| compound | space group | functional | result | expt. |
|---|---|---|---|---|
| La2CoSnO6 | P21/c | GGA-PBE | density 6.83 g/cm³; energy above competing phases 92 meV/atom; cohesive energy 5.88 eV/atom | - |
| orthorhombic cobalt phosphide Co8P | Cmmm, No. 65 | r²SCAN | density 8.39 g/cm³; cohesive energy 4.61 eV/atom; states at Fermi level 0.701 per eV per atom | - |
| 8H-SiC | P63mc, No. 186 | GGA-PBE | density 3.17 g/cm³; cohesive energy 6.41 eV/atom | SiC (hexagonal, P63mc): density 3.2 g/cm³ (300 K); SiC (phase not stated): cohesive energy 6.34 eV per atom (bulk 3D crystal) |
| monoclinic CeBC8 | C2/m, No. 12 | GGA-PBE | density 3.62 g/cm³; energy above competing phases 60 meV/atom; cohesive energy 7.43 eV/atom; states at Fermi level 0.48 per eV per atom | - |